Q: What does DFT (LDA) give for ordered In₀.₇₅Ga₀.₂₅Te in I4̄2m?
A: The ΔEf is -0.2 eV/atom.

Task: estimate the DFT (r2SCAN) result for Ti8CN3 in Cmmm.
Answer: N(E) within ~0.4 eV of EF 0.477 states/eV per atom

Q: What does DFT (PBEsol) give for a (110) slab of Ru₂TaTi in P4/mmm (4.4-Å-thick slab) (remark: doubtful: it includes the strain energy of another functional's geometry)?
A: The specific surface energy is 2.5 J/m^2.

Q: What does DFT (PBE) give for substitutional In on the Cd site (site 1 of 2) in Cd₂HgMg₂Te₆Zn in C2 (sublattice concentration 1/6)?
A: The theoretical largest gap near EF is 0.900 eV and the theoretical highest occupied to lowest unoccupied eigenvalue gap is 0.000 eV.

Q: What does DFT (r2SCAN) give for CInTi₂ in P6₃/mmc?
A: The N(E) within ~0.2 eV of EF is 0.285 states/eV per atom.

Task: estimate the DFT (PBE) result for a (100) slab of AlLaNiSb in Pmn2₁ (8.5-Å-thick slab).
Answer: theoretical Eg 0.0 eV

Q: What does DFT (PBE) give for the (100) surface of NbAs in I41md (5.2 Å film) (remark: doubtful: the cell's symmetry or starting geometry may have kept it from a lower structure)?
A: The specific surface energy is 2.3 J/m^2.

Q: What does DFT (PBEsol) give for a (010) slab of marcasite FeTe₂ (15.4-Å-thick slab)?
A: The electron work function is 4.8 eV.

Task: estimate the DFT (PBEsol) result for substitutional Te on the Se site in Mg₄P₂Se in P4/mmm (sublattice concentration 1/4) (remark: doubtful: it includes the strain energy of another functional's geometry).
Answer: substitutional energy 1.5 eV

Q: What does GFN1-xTB (tight binding) give for a neutral vacant Ge site (site 2 of 3) in ordered Ge₀.₈₇₅Si₀.₁₂₅ in R3 (32-atom simulation cell)?
A: The N(E) within ~0.4 eV of EF is 0.271 states/eV per atom.

Task: estimate the PBE+D3(BJ) result for a sheet of SnPt3S2Se6 in P2/m (2 layers).
Answer: energy of cleavage 0.5 J/m^2

Task: estimate the DFT (PBEsol) result for a (101) slab of As₂Fe₂K in I4/mmm (3.6-Å-thick slab).
Answer: specific surface energy 1.0 J/m^2

Q: What does PBE+D4 give for a (110) slab of zinc-blende CdSe in F4̄3m (10.9-Å-thick slab)?
A: The specific surface energy is 0.5 J/m^2.

Q: What does DFT (PBEsol) give for a neutral vacant O site (site 1 of 4) in HfNbO₈Ti₂ in Cmm2 (pure-element reservoirs, 24-atom supercell)?
A: The formation energy is 6.3 eV.

Task: estimate the DFT (LDA) result for the (0001) surface of SnGe in P-6m2 (14.1 Å film, hydrogen-capped).
Answer: N(E) within ~0.2 eV of EF 0.021 states/eV per atom

Q: What does DFT (r2SCAN) give for a neutral Ga vacancy (site 2 of 3) in InGa3Al2Sb6 in P3m1 (36-atom cell) (remark: doubtful: the moment doesn't fit the electron count, so bands are partly filled on this k-mesh)?
A: The total magnetic moment per cell is 1.684 Bohr magnetons and the maximum spin magnetic moment on a single atom is 0.139 Bohr magnetons.

Task: estimate the DFT (PBE) result for a neutral vacant Mn site in Cl₄MnNa₂ in Pbam (28-atom simulation cell).
Answer: total magnetic moment per cell 13 Bohr magnetons and maximum spin magnetic moment on a single atom 4.361 Bohr magnetons

Q: What does HSEsol give for a (112̄0) slab of AlFeLa₂O₆ in R3̄ (11.1-Å-thick slab) (remark: not the ground state)?
A: The magnetic moment is 0.5 μ_B/atom.

Q: What does rev-vdW-DF2 give for a two-dimensional crystal of ordered Sn₀.₅Ge₀.₅S in P2₁/m (2-layer) (remark: doubtful)?
A: The energy of cleavage is 0.5 J/m^2.

Q: What does PBE+D3 give for a two-dimensional crystal of GaIn₂S₃ (remark: doubtful)?
A: The CBM depth below vacuum is 4.4 eV.

Task: estimate the LDA (VWN) result for 1T-Se₂Ti.
Answer: N(E) within ~0.2 eV of EF 0.326 states/eV per atom and mean Fermi velocity ⟨vF⟩ 4.247 10⁵ m/s

Q: What does SevenNet-0 (machine-learned potential) give for TiGaO3 in R3c?
A: The ΔEf is -2.3 eV/atom.

Task: estimate the DFT (PBE) result for Sb₂Ti in I4/mcm (remark: doubtful).
Answer: N(E) within ~0.2 eV of EF 0.300 states/eV per atom

Q: What does DFT (PBEsol) give for ordered Ge₀.₂₅Si₀.₇₅ in R3m?
A: The unit-cell parameter a is 3.880 Å, the lattice parameter c is 19.00 Å, the mass density is 3.155 g cm⁻³, the ⟨dNN⟩ is 2.363 Å and the shortest distance between non-H atoms is 2.350 Å.

When O2Sn (P42/mnm) is measured, the ionisation energy is 8.6 eV.
Task: estimate the DFT (PBEsol) result for a (001) slab of pyrite-type O₂Sn in Pa3̄ (5.1-Å-thick slab).
Answer: ionisation energy 7.4 eV

Task: estimate the DFT (PBE) result for the (11-20) surface of ScInN2 in R-3m (8.1 Å film) (remark: doubtful: it includes the strain energy of another functional's geometry).
Answer: specific surface energy 2.1 J/m^2

Task: estimate the DFT (r2SCAN) result for Ag₉Ga₂Sn in P3̄m1 (remark: doubtful).
Answer: mixing energy relative to Ag₃Ga and Ag₃Sn in the Pm3̄m structure 6.131 meV per atom

Q: What does DFT (r2SCAN) give for substitutional Ta on the Hf site in C15 HfZn₂ in Fd3̄m (Ta doping level: 25%)?
A: The N(E) within ~0.4 eV of EF is 0.824 states/eV per atom.

Q: What does DFT (PBE) give for a neutral C interstitial in CGe₇ in P4̄3m (32-atom simulation cell)?
A: The maximum host-atom displacement Δr_max is 0.661 Å.

Experiment gives BN (P-6m2) a = 2.504, c = 6.661 Å (α, hexagonal).
Task: estimate the rev-vdW-DF2 result for BN in P6̄m2.
Answer: unit-cell parameter a 2.511 Å

Task: estimate the PET-MAD-S 1.6+D3(BJ) (machine-learned potential) result for neutral interstitial F in CSi in Cmmm (supercell of 28 atoms, under carbon-rich conditions).
Answer: formation energy -2.0 eV

Task: estimate the HSE06@PBE result for a (112̄0) slab of ordered Hg₀.₂₅Mg₀.₇₅S₀.₅Se₀.₅ in P3m1 (6.2-Å-thick slab).
Answer: ionisation energy 6.5 eV